Calculated properties

formula & space group & theory & remark & electron band mass [m_e] \\
\hline
Hg2MgTe3 & Cmc21 & hybrid DFT (HSE06) & - & 0.09 \\
As2SSn2Te4 & P-3m1 & LAK & doubtful & 0.15 \\
AgAlTeSe & I212121 & BLYP & - & 0.13 \\
Ba4BiO8Sb & Cmmm & r²SCAN+D3(BJ) & - & 0.51 \\
CdHgS4Zn2 & P-42m & GLLB-SC & - & 0.15 \\
LuNO2Ti & I212121 & DFT (PBEsol) & - & 0.70 \\
ZnSb2Te & R3m & HSE06+D3(BJ) & - & 0.19 \\
CsK3Rb2S2Se3Te & P1 & DFT (PBEsol) & - & 0.37 \\
Ba2Ca2GeSiTe8 & Pm & GAM & - & 0.52 \\
B2Lu2O4SSe & Cm & DFT (LDA) & - & 0.96 \\
Al2Ba3O9W & P-3m1 & r²SCAN+D3(BJ) & doubtful & 1.41 \\
Rb3S2Se2Ta & Fmm2 & DFT (PBEsol) & - & 1.03 \\